* Zn7Pt4Ca3 (P-1): r2SCAN+SOC density of states within about 0.4 eV of the Fermi level 0.366 states/eV per atom
* Cu9Al2Ge (P4/mmm): OFR2 density of states within about 0.4 eV of the Fermi level 0.300 states/eV per atom
* MnFe3Ni3 (R3m): r2SCAN density of states within about 0.4 eV of the Fermi level 0.869 states/eV per atom, spin polarisation near the Fermi level -62.21 %, largest spin moment on one atom 3.369 μB
* W2TiZrSi8 (C222): r2SCAN density of states within about 0.4 eV of the Fermi level 0.288 states/eV per atom
* SnPd4BaP2 (P4/mmm): optB88-vdW density of states within about 0.4 eV of the Fermi level 0.574 states/eV per atom
* Zr2Ti6Si7Ge (Cm), neutral Ti vacancy (site 4 of 5), 32-atom cell: LDA density of states within about 0.4 eV of the Fermi level 0.468 states/eV per atom
* L12 Pd3V: HSE06 (remark: not the ground state) density of states within about 0.4 eV of the Fermi level 0.476 states/eV per atom, spin polarisation near the Fermi level 16.55 %, largest spin moment on one atom 2.038 μB
* Cr3Si-type AlMo3, iron at the molybdenum position, 4.17% Fe: r2SCAN density of states within about 0.4 eV of the Fermi level 0.490 states/eV per atom
* TlVNb4 (Amm2): r2SCAN density of states within about 0.4 eV of the Fermi level 0.878 states/eV per atom, energy of mixing from V5Tl and Nb5Tl in the Cmmm structure 40.71 meV/atom
* TiO (P-62m), Ca substituting for Ti (6-fold site), 1 in 18: r2SCAN density of states within about 0.4 eV of the Fermi level 0.183 states/eV per atom
* β-CuPd, molybdenum at the copper position, 1 in 16: r2SCAN (remark: doubtful) density of states within about 0.4 eV of the Fermi level 0.479 states/eV per atom
* molybdenum mononitride (MoN) (P31c): HSE06 (remark: doubtful: the cells may differ in a second way, such as a distortion that only some of them made, so their differences needn't come from the stated change) density of states within about 0.4 eV of the Fermi level 0.221 states/eV per atom
* AlGa5N2As4 (Cm): LDA density of states within about 0.4 eV of the Fermi level 0.033 states/eV per atom
* Ta16V2N9 (C2/m), middle pair: PBEsol density of states within about 0.4 eV of the Fermi level 0.421 states/eV per atom, interaction energy of the pair (negative for attraction) -0.006 eV
* Ca2Ni4ZnP3 (P-4m2): EV93 density of states within about 0.4 eV of the Fermi level 0.542 states/eV per atom
* ScYMg14 (P4/mmm): HSE06 density of states within about 0.4 eV of the Fermi level 0.427 states/eV per atom